First-principles data

Task: estimate the DFT (PBEsol) result for a (110) thin film of Fe (ca. 10 Å thick, outermost iron exchanged for cobalt).
Answer: vacuum work function 4.86 eV

Task: estimate the PBE+D3(BJ) result for an atomically thin sheet of WSTe (#186) (number of layers: 5) (remark: doubtful).
Answer: vacuum work function 3.14 eV

Task: estimate the DFT (LDA) result for the (110) surface of InTe (Fm-3m) (17.4 Å film).
Answer: vacuum work function 4.42 eV

Task: estimate the PW91 result for the (010) surface of IrPtSi2 (P21/m) (7.2 Å film).
Answer: vacuum work function 4.88 eV

Task: estimate the PBE+D3(BJ) result for an atomically thin sheet of CuGaSTe (#6) (number of layers: 2) (remark: doubtful).
Answer: vacuum work function 4.72 eV

Task: estimate the DFT (LDA) result for the (010) facet of Co2Si-type Ni$_2$Ge (t$_{film}$ = 5.7 Å).
Answer: vacuum work function 5.07 eV

Q: What does DFT (r2SCAN) give for a (110) thin film of CuSn$_4$ (ca. 8 Å thick, outermost tin exchanged for gold)?
A: The vacuum work function is 4.15 eV.

Q: What does DFT (LDA) give for the (001) facet of LaTiGe$_2$ (#63) (t$_{film}$ = 6.2 Å)?
A: The vacuum work function is 3.57 eV.

Q: What does DFT (PBEsol) give for the (110) surface of Ta2Nb3CN4 (I4/mmm) (4.4 Å film)?
A: The vacuum work function is 3.41 eV.

Q: What does DFT (PBE) give for the (010) facet of mattagamite (CoTe$_2$) (t$_{film}$ = 15.7 Å)?
A: The vacuum work function is 4.75 eV.

Task: estimate the DFT (PBE) result for the (111) facet of AuBi$_2$ (#225) (t$_{film}$ = 12.3 Å).
Answer: vacuum work function 4.00 eV

Q: What does DFT (LDA) give for the (10-11) surface of RhCo (R-3m) (9.0 Å film)?
A: The vacuum work function is 5.17 eV.